DFT results

formula	symmetry	method	cell volume per atom [Å³ per atom]
K4Pu3HfS8	R-3m, #166	r2SCAN+rVV10	25.7
La2IrAu3Al4	P-4m2, #115	r2SCAN meta-GGA	20.2